compound & case & functional & remark & result \\
\hline
Ge- and Ce-codoped o-ZrO2 (Pca2₁), Ge at 3.12% and Ce at 3.12% of the cation sublattice & zero stress, single Zr30GeCeO64 SQS, homogeneous polarization switching via Pbcm, O ions crossing the cation planes & r2SCAN+rVV10 & - & transition-state volume per cation 33.10 Å³; calculated E_g (at the transition state) 2.40 eV \\
amorphous gallium-zinc oxide (1:1 Ga:Zn) & Zn atom (bonded to 4 O; 3.89 Å from the defect) at interstitial H (charge -1; as H on metal; nearest metals Zn at 1.6 Å, Zn at 1.8 Å, Ga at 3.1 Å, Ga at 3.2 Å and Zn at 3.3 Å) & LAK on r2SCAN geometries & such values missed their lab check; a learned potential made the glass; usually not the lowest form at this charge; the sign means little, as η is near 1 & ⁶⁷Zn NMR quadrupolar coupling parameter C_Q -28.7 MHz \\